Computed values

HSE06 on r2SCAN geometries gives an O atom (bonded to 3 Ga; 2.61 Å from the defect) at an O vacancy holding two H (charge +2; as one H on metal and a hydroxyl; the missing O was bonded to 1 In and 2 Ga; nearest metals Ga at 1.9 Å, Ga at 2.1 Å, In at 2.3 Å, Zn at 2.9 Å and Zn at 3.1 Å) in amorphous InGaZnO4 (remark: such values missed their lab check; a learned potential made the glass; includes a lasting rearrangement of the glass) a C_Q (e²qQ/h) of ¹⁷O of 5.78 MHz.